- tetragonal SrPbSn₂O₆ (I4mm, tetragonal): PBE (remark: doubtful) reciprocal of the direction-averaged inverse hole effective mass 1.284 m₀
- wurtzite AlN (P6₃mc, hexagonal), ε_biax = -1.6% in the (101̄0) plane: PBEsol reciprocal of the direction-averaged inverse hole effective mass 0.655 m₀, ΔE vs. the undeformed cell 6.676 meV atom⁻¹, mean in-plane stress (negative in compression) -6.458 GPa
- kyanite (Al2SiO5) (P-1), +3% uniaxial strain along [001], other dimensions held: PBE (remark: doubtful) reciprocal of the direction-averaged inverse hole effective mass 2.658 m₀, ΔE vs. the undeformed cell 8.019 meV atom⁻¹
- Sb₂S₃, sheet, strained +2.4% along both in-plane axes: revPBE+D3(BJ) (remark: doubtful) reciprocal of the direction-averaged inverse hole effective mass 0.535 m₀
- Hf2ZrTiS8 (P2/m): PBE reciprocal of the direction-averaged inverse hole effective mass 0.580 m₀
- SnO, sheet, +3% uniaxial strain along the shortest lattice vector, other dimensions fixed: r2SCAN (remark: doubtful) reciprocal of the direction-averaged inverse hole effective mass 4.936 m₀, ΔE vs. the undeformed cell 3.604 meV atom⁻¹
- NaInO2 (R-3m), -1% uniaxial strain along [11-20]: PBEsol (remark: doubtful) reciprocal of the direction-averaged inverse hole effective mass 1.499 m₀
- LiBe2BO3F2 (R32): PBEsol (remark: doubtful) reciprocal of the direction-averaged inverse hole effective mass 2.207 m₀
- Sr2GaTaO6 (I4/m): PBE (remark: doubtful) reciprocal of the direction-averaged inverse hole effective mass 1.557 m₀
- tetragonal Pb₂ZrTiO₆ (P4/mmm, tetragonal): PBE (remark: doubtful) reciprocal of the direction-averaged inverse hole effective mass 1.673 m₀
- PbZnNCl (P3m1): PBE+D3(BJ) reciprocal of the direction-averaged inverse hole effective mass 1.132 m₀
- GeSi5N8 (I-4), +4.5% biaxial strain in the (100) plane, other dimensions held: r2SCAN+D3(BJ)-ATM (remark: doubtful) reciprocal of the direction-averaged inverse hole effective mass 1.429 m₀
- tetragonal BaPbHf₂O₆ (P4/mmm, tetragonal), pressurized to 10 GPa: r2SCAN (remark: doubtful) reciprocal of the direction-averaged inverse hole effective mass 1.484 m₀
- W2SeTe3 (P-3m1), P-3m1 order with 20% unlike pairs: PBE+D3(BJ) (remark: doubtful) reciprocal of the direction-averaged inverse hole effective mass 0.644 m₀
- orthorhombic HfZr₃O₈ (Pmm2, orthorhombic): PBE (remark: doubtful) reciprocal of the direction-averaged inverse hole effective mass 1.594 m₀
- rutile NiF2 (P42/mnm): PBEsol+U (remark: doubtful) reciprocal of the direction-averaged inverse hole effective mass 2.286 m₀